Calculated properties

| formula | space group | system | theory | result |
|---|---|---|---|---|
| Cs2SnI6 | Fm-3m | - | DFT (PBEsol) | calculated band gap 0.00 eV |
| LaCu | Pm-3m | on the lattice of LaAg | DFT-LDA | density of states within about 0.2 eV of the Fermi energy 1.054 states/eV per atom; avg. Fermi velocity v_F 4.439 10⁵ m/s |